Calculated properties

At the LAK + Boltzmann transport with a constant mean free path level, V3CP (space group Cmcm, #63) (r2SCAN-relaxed structure, a < c < b) (remark: the same calculation in r2SCAN missed its lab check; so anisotropic that a polycrystal's value can lie far from the mean) shows a Hall carrier density at 295 K from the absolute value of the average Hall coefficient of 2.98 ×10²² cm⁻³ and a μ_H/λ at 295 K (mean free path λ in nm) of 1.82 cm2/V·s.

At the LAK + Boltzmann transport with a constant mean free path level, ZrCuGe (space group Pnma) (r2SCAN structure, axes b < a < c) (remark: the same calculation in r2SCAN missed its lab check) shows a Hall carrier density at 295 K from the absolute value of the average Hall coefficient of 2.32 ×10²² cm⁻³ and a μ_H/λ at 295 K (mean free path λ in nm) of 1.35 cm2/V·s.

At the HSE06 + Boltzmann transport with a constant mean free path level, AuTlSb (space group Pna21, #33) (r²SCAN meta-GGA geometry, axes labelled b, a, c from longest to shortest) (remark: the same calculation in r2SCAN missed its lab check; without dispersion, so weakly bound layers or chains may lie too far apart; so anisotropic that a polycrystal's value can lie far from the mean) shows a Hall carrier density at 295 K from the absolute value of the average Hall coefficient of 0.324 ×10²² cm⁻³ and a μ_H/λ at 295 K (mean free path λ in nm) of 2.85 cm2/V·s.

At the r2SCAN + SOC + Boltzmann transport with a constant mean free path level, NaAg2 (space group Fd-3m) (r2SCAN structure) (remark: the same calculation in r2SCAN missed its lab check) shows a Hall carrier density at 295 K from the absolute value of the average Hall coefficient of 3.64 ×10²² cm⁻³ and a μ_H/λ at 295 K (mean free path λ in nm) of 1.24 cm2/V·s.

According to r2SCAN + SOC + Boltzmann transport with a constant mean free path, RhGe4 (space group P3121, #152) (DFT-r2SCAN optimised crystal structure) (remark: the same calculation in r2SCAN missed its lab check; so anisotropic that a polycrystal's value can lie far from the mean) has a Hall carrier density at 295 K from the absolute value of the average Hall coefficient of 0.517 ×10²² cm⁻³ and a μ_H/λ at 295 K (mean free path λ in nm) of 3.62 cm2/V·s.

At the r2SCAN + SOC + Boltzmann transport with a constant mean free path level, orthorhombic Cu3Ge (r2SCAN-relaxed structure, a < c < b) (remark: the same calculation in r2SCAN missed its lab check) shows a Hall carrier density at 295 K from the absolute value of the average Hall coefficient of 4.69 ×10²² cm⁻³ and a μ_H/λ at 295 K (mean free path λ in nm) of 1.39 cm2/V·s.

According to LAK + Boltzmann transport with a constant mean free path, La2Ru3Ge5 (space group Ibam, #72) (r²SCAN meta-GGA geometry, axes labelled b, a, c from longest to shortest) (remark: the same calculation in r2SCAN missed its lab check; so anisotropic that a polycrystal's value can lie far from the mean) has a Hall carrier density at 295 K from the absolute value of the average Hall coefficient of 0.255 ×10²² cm⁻³ and a μ_H/λ at 295 K (mean free path λ in nm) of 3.09 cm2/V·s.

At the LAK + Boltzmann transport with a constant mean free path level, ScRh6P4 (space group P-6, #174) (DFT-r2SCAN optimised crystal structure) (remark: the same calculation in r2SCAN missed its lab check; so anisotropic that a polycrystal's value can lie far from the mean) shows a Hall carrier density at 295 K from the absolute value of the average Hall coefficient of 2.80 ×10²² cm⁻³ and a μ_H/λ at 295 K (mean free path λ in nm) of 0.694 cm2/V·s.

At the LAK + Boltzmann transport with a constant mean free path level, YPdIn (space group P-62m, #189) (DFT-r2SCAN optimised crystal structure) (remark: the same calculation in r2SCAN missed its lab check; may not be converged; so anisotropic that a polycrystal's value can lie far from the mean) shows a Hall carrier density at 295 K from the absolute value of the average Hall coefficient of 2.24 ×10²² cm⁻³ and a μ_H/λ at 295 K (mean free path λ in nm) of 1.66 cm2/V·s.

According to r2SCAN + Boltzmann transport with a constant mean free path, TiRe (space group Pm-3m) (r2SCAN structure) (remark: this method missed its lab check) has a Hall carrier density at 295 K from the absolute value of the average Hall coefficient of 3.65 ×10²² cm⁻³ and a μ_H/λ at 295 K (mean free path λ in nm) of 2.73 cm2/V·s.

According to r2SCAN + SOC + Boltzmann transport with a constant mean free path, Bi7Cu4S12 (space group C2/m) (r2SCAN structure, axes b < c < a) (remark: the same calculation in r2SCAN missed its lab check; so anisotropic that a polycrystal's value can lie far from the mean) has a Hall carrier density at 295 K from the absolute value of the average Hall coefficient of 0.122 ×10²² cm⁻³ and a μ_H/λ at 295 K (mean free path λ in nm) of 5.46 cm2/V·s.

According to r2SCAN + SOC + Boltzmann transport with a constant mean free path, La3Ir2 (space group R-3, #148) (DFT-r2SCAN optimised crystal structure) (remark: the same calculation in r2SCAN missed its lab check; the structure isn't fully relaxed) has a Hall carrier density at 295 K from the absolute value of the average Hall coefficient of 2.79 ×10²² cm⁻³ and a μ_H/λ at 295 K (mean free path λ in nm) of 0.606 cm2/V·s.

At the HSE06 + Boltzmann transport with a constant mean free path level, stumpflite (PtSb) (DFT-r2SCAN optimised crystal structure) (remark: the same calculation in r2SCAN missed its lab check) shows a Hall carrier density at 295 K from the absolute value of the average Hall coefficient of 4.76 ×10²² cm⁻³ and a μ_H/λ at 295 K (mean free path λ in nm) of 1.17 cm2/V·s.

According to r2SCAN + Boltzmann transport with a constant mean free path, LaRu2Si2 (space group I4/mmm) (r2SCAN structure) (remark: this method missed its lab check; so anisotropic that a polycrystal's value can lie far from the mean) has a Hall carrier density at 295 K from the absolute value of the average Hall coefficient of 2.24 ×10²² cm⁻³ and a μ_H/λ at 295 K (mean free path λ in nm) of 1.65 cm2/V·s.

At the LAK + Boltzmann transport with a constant mean free path level, YZnSn (space group P63/mmc, #194) (DFT-r2SCAN optimised crystal structure) (remark: the same calculation in r2SCAN missed its lab check) shows a Hall carrier density at 295 K from the absolute value of the average Hall coefficient of 0.431 ×10²² cm⁻³ and a μ_H/λ at 295 K (mean free path λ in nm) of 2.83 cm2/V·s.

At the r2SCAN + Boltzmann transport with a constant mean free path level, BaPtSi (space group P213) (r2SCAN structure) (remark: this method missed its lab check) shows a Hall carrier density at 295 K from the absolute value of the average Hall coefficient of 0.463 ×10²² cm⁻³ and a μ_H/λ at 295 K (mean free path λ in nm) of 3.15 cm2/V·s.

According to PBEsol + Boltzmann transport with a constant mean free path, ScFeB4 (space group Pbam) (r2SCAN structure, axes c < a < b) (remark: the same calculation in r2SCAN missed its lab check) has a Hall carrier density at 295 K from the absolute value of the average Hall coefficient of 1.87 ×10²² cm⁻³ and a μ_H/λ at 295 K (mean free path λ in nm) of 1.57 cm2/V·s.

At the r2SCAN + SOC + Boltzmann transport with a constant mean free path level, Pd2Ga (space group Pnma) (r2SCAN structure, axes b < a < c) (remark: the same calculation in r2SCAN missed its lab check) shows a Hall carrier density at 295 K from the absolute value of the average Hall coefficient of 7.95 ×10²² cm⁻³ and a μ_H/λ at 295 K (mean free path λ in nm) of 0.599 cm2/V·s.

At the r2SCAN + SOC + Boltzmann transport with a constant mean free path level, YRu4Sn6 (space group I-42m, #121) (DFT-r2SCAN optimised crystal structure) (remark: the same calculation in r2SCAN missed its lab check) shows a Hall carrier density at 295 K from the absolute value of the average Hall coefficient of 0.987 ×10²² cm⁻³ and a μ_H/λ at 295 K (mean free path λ in nm) of 1.58 cm2/V·s.

At the r2SCAN + SOC + Boltzmann transport with a constant mean free path level, ZrCo2Si2 (space group I4/mmm) (r2SCAN structure) (remark: the same calculation in r2SCAN missed its lab check) shows a Hall carrier density at 295 K from the absolute value of the average Hall coefficient of 23.2 ×10²² cm⁻³ and a μ_H/λ at 295 K (mean free path λ in nm) of 0.208 cm2/V·s.

At the HSE06 + Boltzmann transport with a constant mean free path level, Ti3O (space group P312, #149) (DFT-r2SCAN optimised crystal structure) (remark: the same calculation in r2SCAN missed its lab check) shows a Hall carrier density at 295 K from the absolute value of the average Hall coefficient of 1.14 ×10²² cm⁻³ and a μ_H/λ at 295 K (mean free path λ in nm) of 1.48 cm2/V·s.

At the HSE06 + Boltzmann transport with a constant mean free path level, Ir4Si5 (space group P21/m) (r2SCAN structure, axes b < a < c) (remark: the same calculation in r2SCAN missed its lab check; so anisotropic that a polycrystal's value can lie far from the mean) shows a Hall carrier density at 295 K from the absolute value of the average Hall coefficient of 1.10 ×10²² cm⁻³ and a μ_H/λ at 295 K (mean free path λ in nm) of 1.92 cm2/V·s.

According to LAK + Boltzmann transport with a constant mean free path, ZrCo3B2 (space group P6/mmm, #191) (DFT-r2SCAN optimised crystal structure) (remark: the same calculation in r2SCAN missed its lab check; the lattice has imaginary phonons at 295 K in one or more functionals; the mean Hall coefficient's sign depends on the scattering that is assumed; so anisotropic that a polycrystal's value can lie far from the mean) has a Hall carrier density at 295 K from the absolute value of the average Hall coefficient of 14.3 ×10²² cm⁻³ and a μ_H/λ at 295 K (mean free path λ in nm) of 0.386 cm2/V·s.

According to r2SCAN + SOC + Boltzmann transport with a constant mean free path, Sr2Rh5B4 (space group Fmmm, #69) (structure optimized with r2SCAN, axes chosen so that c > b > a) (remark: the same calculation in r2SCAN missed its lab check) has a Hall carrier density at 295 K from the absolute value of the average Hall coefficient of 1.39 ×10²² cm⁻³ and a μ_H/λ at 295 K (mean free path λ in nm) of 2.30 cm2/V·s.